{"compound": "Ag2B2TeS2Se", "space_group": "C2", "method": "DFT-PBEsol", "energy of formation [eV/atom]": -0.1}
{"compound": "TaNb2HfN4", "space_group": "Pmm2", "method": "DFT-PBEsol", "energy of formation [eV/atom]": -1.4}
{"compound": "Li3Cr2MoO6", "space_group": "C2/m", "method": "DFT-PBEsol", "remark": "doubtful", "energy of formation [eV/atom]": -2.0}
{"compound": "bismuth niobate", "space_group": "P2/c", "method": "DFT (r2SCAN)", "energy of formation [eV/atom]": -2.3}
{"compound": "MgYNO", "space_group": "P4/mmm", "method": "TM", "energy of formation [eV/atom]": -2.2}
{"compound": "dolomite-type SrMgC2O6", "method": "vdW-DF", "remark": "doubtful: it includes the strain energy of another functional's geometry", "energy of formation [eV/atom]": -2.3}
{"compound": "MgHg3ZnS5", "space_group": "R3m", "method": "DFT (r2SCAN)", "energy of formation [eV/atom]": -0.6}
{"compound": "Zr2CrAu", "space_group": "Fm-3m", "method": "DFT-PBEsol", "energy of formation [eV/atom]": -0.1}
{"compound": "NiAu4Cu", "space_group": "P4/mmm", "method": "DFT-PBEsol", "energy of formation [eV/atom]": 0.0}
{"compound": "CaInGe", "space_group": "P3m1", "method": "DFT-PBEsol", "energy of formation [eV/atom]": -0.4}
{"compound": "Rb2H2Se", "space_group": "C2/c", "method": "AM05", "remark": "doubtful: it includes the strain energy of another functional's geometry", "energy of formation [eV/atom]": -0.6}
{"compound": "Sn3MoS6Se2", "space_group": "P3m1", "method": "optB86b-vdW", "remark": "doubtful: it includes the strain energy of another functional's geometry", "energy of formation [eV/atom]": -0.5}